Computed values

Q: What does DFT (r2SCAN) give for an O atom (bonded to 2 In and 1 Zn; 3.70 Å from the defect) at interstitial H (charge -1; as H on metal; nearest metals Zn at 1.7 Å, In at 2.0 Å, Ga at 3.0 Å, In at 3.3 Å and Zn at 3.4 Å) in amorphous In-Ga-Zn oxide (In:Ga:Zn = 3:2:1) (remark: such values missed their lab check; a learned potential made the glass; usually not the lowest form at this charge; includes a lasting rearrangement of the glass)?
A: The ¹⁷O quadrupole coupling C_Q (eQV_zz/h) is 4.56 MHz and the quadrupolar asymmetry is 0.28.

Q: What does HSE06 on r2SCAN geometries give for an O atom (bonded to 2 In and 1 Ga at 1.81 to 2.17 Å) in non-crystalline In-Ga oxide of metal composition In:Ga = 2:1 (undefected host, quenched structure no. 5) (remark: such values missed their lab check; a learned potential made the glass)?
A: The ¹⁷O quadrupole coupling C_Q (eQV_zz/h) is 3.28 MHz.

Task: estimate the DFT (r2SCAN) result for an O atom (bonded to 3 Zn; 2.51 Å from the defect) at an O vacancy holding one H (charge -1; as H on metal; the missing O was bonded to 2 Ga and 1 Zn; nearest metals Ga at 1.7 Å, Ga at 2.0 Å, Zn at 2.2 Å, Ga at 3.6 Å and Ga at 3.6 Å) in non-crystalline Ga-Zn oxide of metal composition Ga:Zn = 1:1 (remark: such values missed their lab check; a learned potential made the glass; metals trap two of the electrons).
Answer: ¹⁷O quadrupole coupling C_Q (eQV_zz/h) 3.62 MHz and quadrupolar asymmetry 0.58

Task: estimate the LAK on r2SCAN geometries result for an O atom (bonded to 4 Zn; 2.51 Å from the defect) at an O vacancy with one H 2.2 Å away (charge -1; as H on metal; the missing O was bonded to 1 In and 3 Zn; the metals nearest to the vacant site are Zn at 1.6 Å, In at 1.9 Å, Zn at 2.1 Å, Zn at 2.2 Å and Zn at 3.2 Å) in amorphous In-Zn oxide (In:Zn = 1:3) (remark: such values missed their lab check; a learned potential made the glass; the structure isn't a minimum in HSE06; it may ionize in a larger cell; metals trap two of the electrons, and in HSE06 such forms are almost never as stable as charge +1).
Answer: ¹⁷O quadrupole coupling C_Q (eQV_zz/h) 2.68 MHz

Task: estimate the DFT (r2SCAN) result for an O atom (bonded to 3 Ga at 1.88 to 1.91 Å) (the lower in coupling of 2 such) in non-crystalline In-Ga oxide of metal composition In:Ga = 1:5 (undefected host, quenched structure no. 5) (remark: such values missed their lab check; a learned potential made the glass).
Answer: ¹⁷O quadrupole coupling C_Q (eQV_zz/h) 5.84 MHz and quadrupolar asymmetry 0.21

Task: estimate the LAK on r2SCAN geometries result for an O atom (bonded to 2 In and 1 Ga; 3.12 Å from the defect) at an O vacancy (charge 0; the missing O was bonded to 1 In and 2 Ga; nearest metals Ga at 1.5 Å, Ga at 1.7 Å, In at 2.3 Å, In at 3.5 Å and In at 3.6 Å) in non-crystalline In-Ga oxide of metal composition In:Ga = 1:1 (remark: such values missed their lab check; a learned potential made the glass).
Answer: ¹⁷O quadrupole coupling C_Q (eQV_zz/h) 2.95 MHz

Task: estimate the DFT (r2SCAN) result for an O atom (bonded to 2 In and 1 Ga; 3.09 Å from the defect) at an O vacancy with one H 2.2 Å away (charge -1; as H on metal; the missing O was bonded to 1 In, 1 Ga and 1 Zn; the metals nearest to the vacant site are In at 1.6 Å, Ga at 1.7 Å, Zn at 2.5 Å, Zn at 2.7 Å and Ga at 3.7 Å) in amorphous InGaZnO$_{4}$ (remark: such values missed their lab check; a learned potential made the glass; metals trap two of the electrons, and in HSE06 such forms are almost never as stable as charge +1).
Answer: ¹⁷O quadrupole coupling C_Q (eQV_zz/h) 4.84 MHz and quadrupolar asymmetry 0.33

Q: What does LAK on r2SCAN geometries give for an O atom (bonded to 2 Ga and 1 Zn; 3.01 Å from the defect) at an O vacancy with one H 2.6 Å away (charge -1; as H on metal; the missing O was bonded to 3 Ga; the metals nearest to the vacant site are Ga at 1.4 Å, Ga at 1.6 Å, Ga at 2.2 Å, Ga at 3.4 Å and Zn at 3.4 Å) in non-crystalline Ga-Zn oxide of metal composition Ga:Zn = 2:1 (remark: such values missed their lab check; a learned potential made the glass; metals trap two of the electrons)?
A: The ¹⁷O quadrupole coupling C_Q (eQV_zz/h) is 5.42 MHz.

Q: What does HSE06 on r2SCAN geometries give for an O atom (bonded to 2 In, 1 Ga and 1 Zn at 1.92 to 2.20 Å) in amorphous In-Ga-Zn-O (In:Ga:Zn = 5:1:3) (undefected host, quenched structure no. 6) (remark: such values missed their lab check; a learned potential made the glass)?
A: The ¹⁷O quadrupole coupling C_Q (eQV_zz/h) is -1.75 MHz.

Task: estimate the DFT (r2SCAN) result for an O atom (bonded to 1 In and 2 Ga; 3.16 Å from the defect) at interstitial H (charge -1; as a hydroxyl; nearest metals Zn at 2.5 Å, Zn at 2.5 Å, Ga at 2.6 Å, Ga at 2.6 Å and Ga at 2.9 Å) in amorphous In-Ga-Zn-O (In:Ga:Zn = 1:2:1) (remark: such values missed their lab check; a learned potential made the glass; metals trap two of the electrons, and in HSE06 such forms are almost never as stable as charge +1; includes a lasting rearrangement of the glass).
Answer: ¹⁷O quadrupole coupling C_Q (eQV_zz/h) 6.35 MHz and quadrupolar asymmetry 0.19

Q: What does HSE06 on r2SCAN geometries give for an O atom (bonded to 3 In; 3.13 Å from the defect) at an O vacancy holding one H (charge -1; as H on metal; the missing O was bonded to 3 In; nearest metals In at 1.7 Å, In at 1.9 Å, In at 2.2 Å, In at 3.3 Å and In at 3.7 Å) in amorphous In$_{2}$O$_{3}$ (remark: such values missed their lab check; a learned potential made the glass; the structure isn't a minimum in HSE06; it may ionize in a larger cell; metals trap two of the electrons, and in HSE06 such forms are almost never as stable as charge +1)?
A: The ¹⁷O quadrupole coupling C_Q (eQV_zz/h) is 5.19 MHz.

Task: estimate the LAK on r2SCAN geometries result for an O atom (bonded to 4 In; 2.99 Å from the defect) at interstitial H (charge -1; as H on metal; nearest metals In at 1.9 Å, In at 2.0 Å, In at 2.9 Å, Zn at 3.1 Å and Zn at 3.4 Å) in non-crystalline In-Zn oxide of metal composition In:Zn = 5:1 (remark: such values missed their lab check; a learned potential made the glass; usually not the lowest form at this charge).
Answer: ¹⁷O quadrupole coupling C_Q (eQV_zz/h) -2.09 MHz

Q: What does LAK on r2SCAN geometries give for an O atom (bonded to 1 Ga and 2 Zn; 3.50 Å from the defect) at interstitial H (charge -1; as H on metal; nearest metals Ga at 1.6 Å, Ga at 2.4 Å, Zn at 3.0 Å, Zn at 3.2 Å and Zn at 3.3 Å) in amorphous Ga-Zn oxide (Ga:Zn = 1:2) (remark: such values missed their lab check; a learned potential made the glass; usually not the lowest form at this charge; includes a lasting rearrangement of the glass; the sign means little, as η is near 1)?
A: The ¹⁷O quadrupole coupling C_Q (eQV_zz/h) is -3.99 MHz.

Q: What does DFT (r2SCAN) give for an O atom (bonded to 3 Ga; to 4 Ga without the defect; 3.89 Å from the defect) at interstitial H (charge -1; as H on metal; nearest metals Ga at 1.6 Å, Zn at 2.4 Å, Ga at 2.8 Å, Zn at 2.9 Å and Ga at 3.0 Å) in amorphous In-Ga-Zn-O (In:Ga:Zn = 1:4:1) (remark: such values missed their lab check; a learned potential made the glass; usually not the lowest form at this charge)?
A: The ¹⁷O quadrupole coupling C_Q (eQV_zz/h) is -4.27 MHz and the quadrupolar asymmetry is 0.58.

Task: estimate the LAK on r2SCAN geometries result for an O atom (bonded to 1 In, 1 Ga and 1 Zn; 3.28 Å from the defect) at an O vacancy with one H 3.9 Å away (charge -1; as H on metal; the missing O was bonded to 1 In, 2 Ga and 1 Zn; the metals nearest to the vacant site are Zn at 1.5 Å, Ga at 1.8 Å, Ga at 2.1 Å, Zn at 2.6 Å and In at 3.6 Å) in amorphous In-Ga-Zn-O (In:Ga:Zn = 2:3:1) (remark: such values missed their lab check; a learned potential made the glass; metals trap two of the electrons, and in HSE06 such forms are almost never as stable as charge +1).
Answer: ¹⁷O quadrupole coupling C_Q (eQV_zz/h) 5.24 MHz

Q: What does HSE06 on r2SCAN geometries give for an O atom (bonded to 1 In, 2 Ga and 1 Zn at 1.83 to 2.40 Å) in amorphous In-Ga-Zn-O (In:Ga:Zn = 2:1:3) (undefected host, quenched structure no. 6) (remark: such values missed their lab check; a learned potential made the glass)?
A: The ¹⁷O quadrupole coupling C_Q (eQV_zz/h) is 3.35 MHz.

Task: estimate the HSE06 on r2SCAN geometries result for an O atom (bonded to 3 In and 1 Zn; 3.82 Å from the defect) at an O vacancy (charge 0; the missing O was bonded to 3 In; nearest metals In at 1.5 Å, In at 2.2 Å, In at 2.6 Å, In at 3.5 Å and Zn at 3.5 Å) in amorphous In-Ga-Zn oxide (In:Ga:Zn = 5:1:6) (remark: such values missed their lab check; a learned potential made the glass; includes a lasting rearrangement of the glass).
Answer: ¹⁷O quadrupole coupling C_Q (eQV_zz/h) 3.34 MHz

Q: What does HSE06 on r2SCAN geometries give for an O atom (bonded to 2 In and 1 Zn; 2.53 Å from the defect) at an O vacancy holding two H (charge 0; as two H on metals; the missing O was bonded to 1 In, 1 Ga and 2 Zn; nearest metals Ga at 1.6 Å, Zn at 1.9 Å, In at 2.5 Å, Zn at 2.7 Å and Zn at 3.4 Å) in amorphous In-Ga-Zn-O (In:Ga:Zn = 4:2:3) (remark: such values missed their lab check; a learned potential made the glass)?
A: The ¹⁷O quadrupole coupling C_Q (eQV_zz/h) is 4.84 MHz.

Task: estimate the HSE06 on r2SCAN geometries result for an O atom (bonded to 4 In at 2.08 to 2.33 Å) in amorphous In-Zn oxide (In:Zn = 2:1) (defect-free, quenched sample 4) (remark: such values missed their lab check; a learned potential made the glass).
Answer: ¹⁷O quadrupole coupling C_Q (eQV_zz/h) 1.98 MHz

Task: estimate the HSE06 on r2SCAN geometries result for an O atom (bonded to 2 In and 1 Ga; 3.07 Å from the defect) at interstitial H (charge -1; as H on metal; nearest metals Ga at 1.6 Å, Ga at 2.9 Å, In at 2.9 Å, In at 3.0 Å and Ga at 3.2 Å) in non-crystalline In-Ga oxide of metal composition In:Ga = 3:1 (remark: such values missed their lab check; a learned potential made the glass; usually not the lowest form at this charge).
Answer: ¹⁷O quadrupole coupling C_Q (eQV_zz/h) 5.60 MHz

Q: What does LAK on r2SCAN geometries give for an O atom (bonded to 4 In; 3.84 Å from the defect) at an O vacancy with one H 2.2 Å away (charge -1; as H on metal; the missing O was bonded to 2 In and 1 Zn; the metals nearest to the vacant site are In at 1.6 Å, Zn at 1.7 Å, In at 2.4 Å, Ga at 3.3 Å and In at 3.5 Å) in amorphous In-Ga-Zn oxide (In:Ga:Zn = 3:1:1) (remark: such values missed their lab check; a learned potential made the glass; it may ionize in a larger cell; metals trap two of the electrons, and in HSE06 such forms are almost never as stable as charge +1)?
A: The ¹⁷O quadrupole coupling C_Q (eQV_zz/h) is -1.80 MHz.

Q: What does HSE06 on r2SCAN geometries give for an O atom (bonded to 4 Zn; 3.45 Å from the defect) at an O vacancy (charge +2; the missing O was bonded to 1 In and 3 Zn; nearest metals Zn at 1.6 Å, Zn at 2.2 Å, Zn at 2.2 Å, In at 3.2 Å and In at 3.3 Å) in amorphous In-Zn oxide (In:Zn = 1:2) (remark: such values missed their lab check; a learned potential made the glass; includes a lasting rearrangement of the glass)?
A: The ¹⁷O quadrupole coupling C_Q (eQV_zz/h) is -1.79 MHz.

Q: What does HSE06 on r2SCAN geometries give for an O atom (bonded to 1 In and 3 Ga; 2.89 Å from the defect) at an O vacancy (charge 0; the missing O was bonded to 3 Ga; nearest metals Ga at 1.5 Å, Ga at 1.5 Å, Ga at 2.4 Å, Ga at 3.0 Å and Ga at 3.0 Å) in non-crystalline In-Ga oxide of metal composition In:Ga = 1:2 (remark: such values missed their lab check; a learned potential made the glass)?
A: The ¹⁷O quadrupole coupling C_Q (eQV_zz/h) is 3.82 MHz.

Task: estimate the LAK on r2SCAN geometries result for an O atom (bonded to 1 In, 1 Ga and 2 Zn; 3.31 Å from the defect) at an O vacancy holding one H (charge -1; as H on metal; the missing O was bonded to 1 In, 1 Ga and 2 Zn; nearest metals Zn at 1.5 Å, Ga at 1.7 Å, Zn at 2.0 Å, In at 2.6 Å and Ga at 3.5 Å) in amorphous In-Ga-Zn-O (In:Ga:Zn = 1:3:6) (remark: such values missed their lab check; a learned potential made the glass; metals trap two of the electrons, and in HSE06 such forms are almost never as stable as charge +1).
Answer: ¹⁷O quadrupole coupling C_Q (eQV_zz/h) -2.23 MHz

Task: estimate the DFT (r2SCAN) result for an O atom (bonded to 1 In, 1 Ga and 1 Zn; 3.32 Å from the defect) at an O vacancy (charge 0; the missing O was bonded to 1 In and 2 Zn; nearest metals Zn at 1.7 Å, Zn at 1.8 Å, In at 1.8 Å, In at 3.2 Å and Ga at 3.5 Å) in amorphous In-Ga-Zn-O (In:Ga:Zn = 3:1:2) (remark: such values missed their lab check; a learned potential made the glass).
Answer: ¹⁷O quadrupole coupling C_Q (eQV_zz/h) 2.78 MHz and quadrupolar asymmetry 0.78

Task: estimate the DFT (r2SCAN) result for an O atom (bonded to 2 In, 1 Ga and 1 Zn at 1.89 to 2.27 Å) in amorphous In-Ga-Zn oxide (In:Ga:Zn = 1:1:2) (defect-free, quenched sample 8) (remark: such values missed their lab check; a learned potential made the glass).
Answer: ¹⁷O quadrupole coupling C_Q (eQV_zz/h) -2.74 MHz and quadrupolar asymmetry 0.53

Q: What does DFT (r2SCAN) give for an O atom (bonded to 3 Ga; 3.17 Å from the defect) at interstitial H (charge -1; as H on metal; nearest metals Ga at 1.7 Å, Zn at 1.7 Å, Ga at 3.0 Å, Ga at 3.1 Å and Ga at 3.2 Å) in non-crystalline Ga-Zn oxide of metal composition Ga:Zn = 5:1 (remark: such values missed their lab check; a learned potential made the glass; usually not the lowest form at this charge; includes a lasting rearrangement of the glass)?
A: The ¹⁷O quadrupole coupling C_Q (eQV_zz/h) is 4.93 MHz and the quadrupolar asymmetry is 0.44.

Q: What does DFT (r2SCAN) give for an O atom (bonded to 2 In and 1 Ga; 3.55 Å from the defect) at interstitial H (charge +1; as a hydroxyl; nearest metals Ga at 2.5 Å, Ga at 2.5 Å, Zn at 2.6 Å, In at 2.7 Å and In at 2.7 Å) in amorphous In-Ga-Zn-O (In:Ga:Zn = 2:1:2) (remark: such values missed their lab check; a learned potential made the glass; includes a lasting rearrangement of the glass)?
A: The ¹⁷O quadrupole coupling C_Q (eQV_zz/h) is 4.96 MHz and the quadrupolar asymmetry is 0.61.

Task: estimate the HSE06 on r2SCAN geometries result for an O atom (bonded to 1 In and 3 Zn; 2.84 Å from the defect) at interstitial H (charge +1; as a hydroxyl; nearest metals Zn at 2.2 Å, Zn at 2.4 Å, Zn at 2.5 Å, Zn at 2.6 Å and Zn at 3.0 Å) in non-crystalline In-Zn oxide of metal composition In:Zn = 1:5 (remark: such values missed their lab check; a learned potential made the glass; includes a lasting rearrangement of the glass).
Answer: ¹⁷O quadrupole coupling C_Q (eQV_zz/h) -1.81 MHz

Task: estimate the LAK on r2SCAN geometries result for an O atom (bonded to 3 In and 1 Zn; 3.91 Å from the defect) at an O vacancy with one H 3.5 Å away (charge -1; as H on metal; the missing O was bonded to 2 In and 1 Ga; the metals nearest to the vacant site are In at 1.7 Å, In at 1.8 Å, In at 2.1 Å, In at 3.0 Å and In at 3.6 Å) in amorphous In-Ga-Zn-O (In:Ga:Zn = 4:1:1) (remark: such values missed their lab check; a learned potential made the glass; it may ionize in a larger cell; metals trap two of the electrons, and in HSE06 such forms are almost never as stable as charge +1).
Answer: ¹⁷O quadrupole coupling C_Q (eQV_zz/h) 2.19 MHz

Q: What does DFT (r2SCAN) give for an O atom (neighbours Ga at 1.90 Å (which has 4 O), Ga at 1.91 Å (4 O), Zn at 1.95 Å (4 O), Zn at 2.27 Å (4 O); 1.59 Å from the defect) at an O vacancy (charge +2; the missing O was bonded to 1 In, 1 Ga and 2 Zn; nearest metals Zn at 2.1 Å, Zn at 2.3 Å, Ga at 2.3 Å, In at 2.6 Å and Ga at 2.9 Å) in amorphous In-Ga-Zn-O (In:Ga:Zn = 1:1:4) (remark: such values missed their lab check; a learned potential made the glass)?
A: The ¹⁷O quadrupole coupling C_Q (eQV_zz/h) is -2.52 MHz and the quadrupolar asymmetry is 0.80.

Task: estimate the HSE06 on r2SCAN geometries result for an O atom (bonded to 4 Zn at 1.98 to 2.05 Å) in non-crystalline Ga-Zn oxide of metal composition Ga:Zn = 1:5 (undefected host, quenched structure no. 3) (remark: such values missed their lab check; a learned potential made the glass).
Answer: ¹⁷O quadrupole coupling C_Q (eQV_zz/h) -1.76 MHz